First-principles data

Calculations on Si(nPr)(OMe)3 adsorbed on Si(100)-(2×1), with one Cl on each dimer atom (intact molecule, surface coverage 0.42 nm^-2) with HSE06-D3//r²SCAN+rVV10 (remark: not checked against measurements) yield an E_ad (negative values indicate attraction to the surface) of -0.54 eV.
With RPBE-D3//r²SCAN+rVV10, we obtain for Hf(NEt2)4 adsorbed on 4H-SiC(0001), with one OH on each top Si atom (intact molecule, surface coverage 0.56 nm^-2) (remark: not checked against measurements; an idealized termination) an E_ad (negative values indicate attraction to the surface) of -0.89 eV.
With RPBE//rev-vdW-DF2, we obtain for MoBr3 adsorbate on Mo3Si(110), Si-terminated (remark: the same calculation in rev-vdW-DF2 missed its lab check) an adsorption energy, with more negative values meaning stronger binding of -2.78 eV and an energy of formation from Mo(s), HBr(g) and H2(g) of -2.43 eV.
Calculations on atomic H adsorbed on hydroxylated monoclinic HfO2(-111), with 2.3 terminal OH and 2.3 bridging OH per nm² (θ = 0.76 nm⁻²) with rev-vdW-DF2//r²SCAN+rVV10 (remark: not checked against measurements; a bond of the surface opens) yield an E_ad (negative values indicate attraction to the surface) of -0.88 eV and an energy of adsorption from half an isolated H2 molecule of 1.55 eV.
With RPBE//rev-vdW-DF2, we obtain for AlCl3 adsorbed on Al-terminated θ-CuAl2(001) precovered with 8.2 Cl per nm² (1.46 nm² cell) (remark: the same calculation in rev-vdW-DF2 missed its lab check on clean surfaces; the surface itself rearranges; the layer rearranges into a higher form than its reference, and a lower one may exist; an adsorbed state may be short-lived) an adsorption energy, with more negative values meaning stronger binding of 1.31 eV and an adsorption energy relative to that on the clean surface (positive = destabilized) of 2.44 eV.
With RPA@PBEsol//r²SCAN+rVV10, we obtain for AlMe2Cl adsorbed on α-cristobalite SiO2(101) with 4.9 Cl per nm² (coverage 0.61 per nm², intact) (remark: not checked against measurements; counts from the monomer, though the vapour can be largely dimers; at best metastable, as a reacted form is lower in r2SCAN+rVV10) an E_ad (negative values indicate attraction to the surface) of -0.34 eV.
With RPA+rSE@PBEsol//r²SCAN+rVV10, we obtain for PH3 on fluorinated alpha-Al2O3(0001) with 15.3 bridge-bonded F per nm² (intact molecule, surface coverage 0.73 nm^-2) (remark: not checked against measurements) an E_ad (negative values indicate attraction to the surface) of -0.13 eV.
Calculations on O2 on (1×1)-H/Co(0001), H at fcc sites (intact molecule, surface coverage 1.19 nm^-2) with vdW-DF2 (remark: not checked against measurements; at best metastable, as a reacted form is lower in r2SCAN+rVV10) yield an E_ad (negative values indicate attraction to the surface) of -0.13 eV.
With RPBE-D3//r²SCAN+rVV10, we obtain for AlEt3 adsorbed on bare amorphous InGaZnO4 (intact molecule, surface coverage 0.86 nm^-2) (remark: not checked against measurements; one small patch, and a learned potential made the glass; counts from the monomer, though the vapour can be largely dimers; at best metastable, as a reacted form is lower in r2SCAN+rVV10) an E_ad (negative values indicate attraction to the surface) of -2.25 eV.
Calculations on the CH3NH2/Ir(111) adsorption system with RPBE//rev-vdW-DF2 (remark: the same calculation in rev-vdW-DF2 missed its lab check) yield an adsorption energy, with more negative values meaning stronger binding of -0.75 eV and a reaction energy to form it from the gases CH4, NH3 and H2 of 0.41 eV.
Calculations on HNMe2 adsorbed on bare NiSi(010), in the setting Pnma, whose b is the shortest axis (intact molecule, surface coverage 0.89 nm^-2) with vdW-DF2 (remark: not checked against measurements; the thin slab distorts; the surface is metastable, as it has a lower form) yield an E_ad (negative values indicate attraction to the surface) of -1.03 eV.
With r²SCAN+rVV10, we obtain for C2H4 adsorbed on a bare AlN(10-10) slab (intact molecule, surface coverage 1.08 nm^-2) (remark: not checked against measurements) an E_ad (negative values indicate attraction to the surface) of -1.70 eV.
Calculations on atomic O adsorbed on fluorinated wurtzite ZnO(10-10), with 11.9 F per nm² (θ = 0.75 nm⁻²) with rev-vdW-DF2//r²SCAN+rVV10 (remark: not checked against measurements; the surface is metastable, as it has a lower form; a bond of the surface opens) yield an E_ad (negative values indicate attraction to the surface) of -2.33 eV and an energy of adsorption from half an isolated O2 molecule of 0.75 eV.
Calculations on EtSH adsorbed on Mo(110), with half a layer of O in threefold hollows (2×1) (intact molecule, surface coverage 0.89 nm^-2) with r²SCAN+rVV10 (remark: not checked against measurements; at best metastable, as a reacted form is lower in r2SCAN+rVV10) yield an E_ad (negative values indicate attraction to the surface) of -1.23 eV.
Calculations on aniline adsorbed on fluorinated β-Ga2O3(010), with 2.9 terminal F and 8.7 bridging F per nm² (intact molecule, surface coverage 0.73 nm^-2) with RPBE-D3//r²SCAN+rVV10 (remark: not checked against measurements; the surface is metastable, as it has a lower form; a bond of the surface opens) yield an E_ad (negative values indicate attraction to the surface) of -1.84 eV.
Calculations on HCl adsorbate on Al3Ti(110), Al-terminated with rev-vdW-DF2 (remark: this method missed its lab check) yield an adsorption energy, with more negative values meaning stronger binding of -0.25 eV.
With rev-vdW-DF2//r²SCAN+rVV10, we obtain for SiH2(NHtBu)2 adsorbed on β-Si3N4(0001) with 6.0 OH and 6.0 NH per nm² (coverage 0.67 per nm², intact) (remark: not checked against measurements; the surface is metastable, as it has a lower form) an E_ad (negative values indicate attraction to the surface) of -0.82 eV.
With HSE06-D3//r²SCAN+rVV10, we obtain for SiMe3Cl adsorbed on a free monolayer of WS2 (coverage 0.72 per nm², intact) (remark: not checked against measurements) an E_ad (negative values indicate attraction to the surface) of -0.60 eV.
With RPA+rSE@PBEsol//r²SCAN+rVV10, we obtain for NH3/rutile SnO2(110), hydroxylated (terminal OH: 4.7 nm⁻², bridging OH: 4.7 nm⁻²) (intact molecule, surface coverage 0.78 nm^-2) (remark: not checked against measurements; depends on the slab's thickness; at best metastable, as a reacted form is lower in r2SCAN+rVV10) an E_ad (negative values indicate attraction to the surface) of -0.57 eV.
Calculations on ZrCp(NMe2)3 adsorbed on Ru(0001), with a full layer of H in fcc hollows (intact molecule, surface coverage 0.99 nm^-2) with vdW-DF2 (remark: not checked against measurements; at best metastable, as a reacted form is lower in r2SCAN+rVV10) yield an E_ad (negative values indicate attraction to the surface) of -0.79 eV.
Calculations on CF4 on bare θ-TaN(0001) with an Ta outermost layer (intact molecule, surface coverage 1.12 nm^-2) with vdW-DF2 (remark: the same calculation in r2SCAN+rVV10 missed its lab check; the surface is metastable, as it has a lower form) yield an E_ad (negative values indicate attraction to the surface) of -0.15 eV.
With rev-vdW-DF2, we obtain for atomic S adsorbed on TiN(111), with a full layer of NH in the places of the next N (coverage 1.08 per nm²) (remark: not checked against measurements; an idealized termination; a bond of the surface opens) an E_ad (negative values indicate attraction to the surface) of -2.92 eV.
Calculations on HNMe2 adsorbed on a free monolayer of WSe2 (intact molecule, surface coverage 0.66 nm^-2) with r²SCAN+rVV10 (remark: not checked against measurements) yield an E_ad (negative values indicate attraction to the surface) of -0.37 eV.
With r²SCAN+rVV10, we obtain for NH2 on Ge(100)-(2×1) with each dimer atom capped by a single H (intact molecule, surface coverage 0.78 nm^-2) (remark: not checked against measurements; at best metastable, as a reacted form is lower in r2SCAN+rVV10; a bond of the surface opens) an E_ad (negative values indicate attraction to the surface) of -1.28 eV.
Calculations on pyridine adsorbed on a free monolayer of h-BN (intact molecule, surface coverage 0.74 nm^-2) with ωB97M-V//r²SCAN+rVV10 (remark: not checked against measurements) yield an E_ad (negative values indicate attraction to the surface) of -0.52 eV.
Calculations on Ta(NtBu)(NEt2)3 adsorbed on a free monolayer of MoS2 (intact molecule, surface coverage 0.72 nm^-2) with r²SCAN+rVV10 (remark: not checked against measurements) yield an E_ad (negative values indicate attraction to the surface) of -1.03 eV.
With optB88-vdW//rev-vdW-DF2, we obtain for NH3 adsorbed on CH2CHCH2-precovered Rh(111) with 2.0 CH2CHCH2 per nm² (lateral cell area: 1.01 nm²) (remark: the same calculation in rev-vdW-DF2 missed its lab check on clean surfaces) an adsorption energy, with more negative values meaning stronger binding of -0.91 eV and an adsorption energy relative to that on the clean surface (positive = destabilized) of 0.22 eV.
Calculations on GeH4 adsorbed on bare CoSi2(111), ending in a Si-Co-Si trilayer (coverage 0.91 per nm², intact) with r²SCAN+rVV10 (remark: not checked against measurements; at best metastable, as a reacted form is lower in r2SCAN+rVV10) yield an E_ad (negative values indicate attraction to the surface) of -0.21 eV.
With rev-vdW-DF2, we obtain for the C2H4/Ni(111) adsorption system (remark: this method missed its lab check) an adsorption energy, with more negative values meaning stronger binding of -1.10 eV and an energy of formation from CH4(g) and H2(g) of 1.25 eV.
With rev-vdW-DF2, we obtain for Hhfac adsorbed on Cu(111) (Hhfac: hexafluoroacetylacetone (enol)) (remark: this method missed its lab check) an adsorption energy, with more negative values meaning stronger binding of -0.47 eV and a ΔE_f [H2O(g)/CH4(g)/HF(g)/H2(g) reference] of 9.28 eV.
Calculations on HfCp2Me2 adsorbed on bare W(110) (intact molecule, surface coverage 0.88 nm^-2) with r²SCAN+rVV10 (remark: this method missed its lab check; partly dissociated, with a bond stretched by over 18%; at best metastable, as a reacted form is lower in r2SCAN+rVV10) yield an E_ad (negative values indicate attraction to the surface) of -2.72 eV.
Calculations on atomic N adsorbed on fluorinated monoclinic ZrO2(-111), with 18.0 F per nm² (θ = 0.75 nm⁻²) with r²SCAN+rVV10 (remark: not checked against measurements; distant slab atoms move, so it may depend on the cell's size; the surface is metastable, as it has a lower form; a bond of the surface opens) yield an E_ad (negative values indicate attraction to the surface) of -0.72 eV and an energy of adsorption from half an isolated N2 molecule of 4.07 eV.